First-principles data

r2SCAN shifted to the HSE06 gap gives Zn4P6ON12 (I-43m, cubic) a refractive index in the long-wavelength limit of 1.97, an ε∞ of 3.89, a 589 nm refractive index of 2.00, a constringence of 45, a threshold energy for direct absorption of 1 per micrometer of 4.97 eV and a theoretical E_onset − Eg of 0.33 eV. r2SCAN predicts that U2MgCa3N6 (C2/m, monoclinic) has a m*h,b of 27 m0. r2SCAN+rVV10 gives C12H21N2NaS (P-1) a bandgap pressure coefficient αP of -60.6 meV/GPa, a theoretical band gap volume deformation potential of 0.69 eV, a theoretical logarithmic volume derivative of the minimum direct bandgap of 0.66 eV and an incompressibility K of 11.5 GPa. HSE06 gives Ta2BaSe6 (P-31m, trigonal) a theoretical direct band gap of 1.71 eV, a theoretical band gap with SOC of 1.61 eV and a theoretical smallest same-k valence-to-conduction gap with SOC of 1.66 eV. r2SCAN gives Ni9Hf2Mg (P4/mmm, tetragonal) a net spin moment of 0.10 μB/atom. r2SCAN gives Al3Ti2 (P4/m, tetragonal) a mean Bader effective charge QB of Ti of 0.82 e and a mean Bader effective charge QB of Al of -0.55 e. r2SCAN+U gives TaCeBa2O6 (C2/m, monoclinic) a mean Bader effective charge QB of Ba of 1.58 e, a mean Bader effective charge QB of Ce of 2.08 e, a mean Bader effective charge QB of Ta of 3.00 e and a mean Bader effective charge QB of O of -1.37 e. r2SCAN+U predicts that RhNiF6 (P312, trigonal) has a bulk modulus of 83 GPa. r2SCAN predicts that LuZn3GaO6 (R3m) has a 4s-projected electron count per Ga site in the occupied bands of 0.5, a barycentre of the filled part of the Ga 4s band referenced to the valence band edge Ev of -6.49 eV, a 4p-projected electron count per Ga site in the occupied bands of 0.8, a barycentre of the filled part of the Ga 4p band referenced to the valence band edge Ev of -4.48 eV, a 2p-projected electron count per O site in the occupied bands of 5.2 and a barycentre of the filled part of the O 2p band referenced to the valence band edge Ev of -2.78 eV. r2SCAN predicts that Ni2PuSi2 (I4/mmm, tetragonal) has a reflectivity for light of wavelength 450 nm of 40 %, a reflectivity for light of wavelength 550 nm of 40 %, a reflectivity for light of wavelength 633 nm of 45 % and a reflectivity for light of wavelength 650 nm of 47 %. r2SCAN gives InZn2Pd5Ca2 (P4/mbm, tetragonal) a main component Vzz of the EFG tensor at Ca of -1.44 ×10²¹ V/m², a Ca quadrupolar asymmetry parameter ηQ of 0.81, a Ca quadrupolar coupling constant CQ (absolute value) of 1.42 MHz, a highest-frequency Ca NQR line of 0.282 MHz, a main component Vzz of the EFG tensor at Zn of -5.12 ×10²¹ V/m² and a Zn quadrupolar asymmetry parameter ηQ of 0.09. r2SCAN predicts that CuNi2Mn (P4/mmm, tetragonal) has an imaginary dielectric function ε2 (interband only) at 3 eV of 14 and an imaginary dielectric function ε2 (interband only) at 5 eV of 8.5. r2SCAN gives CoFeHf2 (P4/mmm, tetragonal) a main component Vzz of the EFG tensor at Co of 1.16 ×10²¹ V/m², a Co quadrupolar asymmetry parameter ηQ of 0.00, a Co quadrupolar coupling constant CQ (absolute value) of 11.8 MHz and a highest-frequency Co NQR line of 2.52 MHz. r2SCAN predicts that PtPdSi2 (P2_1/m, monoclinic) has an E_form of -0.61 eV/atom. r2SCAN+rVV10 predicts that Bi2Ca3Sb (P6_3/mcm, hexagonal) has an imaginary dielectric function ε2 (interband only) at 3 eV of 4.4 and an imaginary dielectric function ε2 (interband only) at 5 eV of 8.4. r2SCAN gives ScZrNi (Pnma) an ε1 at 633 nm of 2.9 and an Im(ε) at 633 nm of 18. r2SCAN gives Ti7Sn4 (R-3m) an average volume of titanium atoms by Bader partitioning of 13.5 Å³ and an average volume of tin atoms by Bader partitioning of 29.2 Å³. r2SCAN predicts that Ga2ZnAu2Ca (P-3m1, trigonal) has a free-carrier plasma energy without interband screening of 6.30 eV, a smallest principal Drude plasma energy ħω_p of 3.36 eV, a lowest volume plasmon energy Ep of 12.64 eV, a plasmonic quality factor −ε1/ε2 at 633 nm of 0.12, a solar absorptance αs (opaque) of 34 % and a visible light transmission (VLT) through a 10 nm film of 21 %. r2SCAN gives Pt2PdLaSi2 (P-3m1, trigonal) a distance between the nearest platinum and silicon atoms of 2.44 Å, a distance between the nearest palladium and silicon atoms of 2.72 Å and a distance between the nearest lanthanum and platinum atoms of 3.23 Å. r2SCAN predicts that Rh6CaSiP3 (P-6m2, hexagonal) has a distance between the nearest rhodium and phosphorus atoms of 2.35 Å, a distance between the nearest rhodium and silicon atoms of 2.46 Å and a distance between the nearest calcium and phosphorus atoms of 2.94 Å. r2SCAN gives Cu5Au6Sb (P2/m) a 3d-projected electron count per Cu site in the occupied bands of 9.8, a centroid of the occupied Cu 3d PDOS (EF = 0) of -2.49 eV, a 5d-projected electron count per Au site in the occupied bands of 9.7, a centroid of the occupied Au 5d PDOS (EF = 0) of -4.83 eV, a 5s-projected electron count per Sb site in the occupied bands of 1.8 and a centroid of the occupied Sb 5s PDOS (EF = 0) of -9.65 eV. r2SCAN predicts that Ni2Be4Si (P63mc) has an average volume of nickel atoms by Bader partitioning of 15.8 Å³, an average volume of beryllium atoms by Bader partitioning of 2.1 Å³ and an average volume of silicon atoms by Bader partitioning of 14.5 Å³. r2SCAN gives ZnCu2 (Cmcm, orthorhombic) a reflectivity for light of wavelength 450 nm of 59 %, a reflectivity for light of wavelength 550 nm of 84 %, a reflectivity for light of wavelength 633 nm of 90 % and a reflectivity for light of wavelength 650 nm of 91 %. r2SCAN+rVV10 predicts that Rb3Ac3PuS8 (R-3m) has a main component Vzz of the EFG tensor at Rb of -4.13 ×10²¹ V/m², a Rb quadrupolar asymmetry parameter ηQ of 0.14, a Rb quadrupolar coupling constant CQ (absolute value) of 13.3 MHz, a highest-frequency Rb NQR line of 6.69 MHz, a main component Vzz of the EFG tensor at Ac of 21.9 ×10²¹ V/m² and an Ac quadrupolar asymmetry parameter ηQ of 0.32. HSE06 predicts that Ge7Si9 (P1, triclinic) has a theoretical energy band gap of 1.05 eV. r2SCAN predicts that Ru5Zr4Mg (P4/mmm, tetragonal) has an average volume of magnesium atoms by Bader partitioning of 5.4 Å³, an average volume of zirconium atoms by Bader partitioning of 12.9 Å³ and an average volume of ruthenium atoms by Bader partitioning of 22.4 Å³. r2SCAN gives PrPt2 (Fd-3m) a bulk modulus of 165 GPa. r2SCAN+rVV10 predicts that IrLa4Te2S (P2/m, monoclinic) has a reflectivity for light of wavelength 450 nm of 36 %, a reflectivity for light of wavelength 550 nm of 28 %, a reflectivity for light of wavelength 633 nm of 24 % and a reflectivity for light of wavelength 650 nm of 24 %. r2SCAN gives In12Pt7Ba2 (P-6, hexagonal) a 5p-projected electron count per In site in the occupied bands of 2.1 and a centroid of the occupied In 5p PDOS (EF = 0) of -3.64 eV. r2SCAN predicts that the 119Sn Mössbauer parameters of Sn4Mn6ScGe2 (P6/mmm, hexagonal) has an average Mössbauer isomer shift (IS) referenced to CaSnO3 or SnO2 of 1.94 mm/s. r2SCAN gives Zn7Ir4La3 (C2/m, monoclinic) a reflectivity for light of wavelength 450 nm of 55 %, a reflectivity for light of wavelength 550 nm of 58 %, a reflectivity for light of wavelength 633 nm of 58 % and a reflectivity for light of wavelength 650 nm of 58 %. r2SCAN gives Ta4Nb4Pt (I4/mmm) an absorption cross section per particle volume (C_abs/V) for a small sphere immersed in water, 400 to 700 nm of 13 μm²/μm³ and an absorption cross section per particle volume (C_abs/V) for a small sphere immersed in water, 700 to 1350 nm of 3.5 μm²/μm³.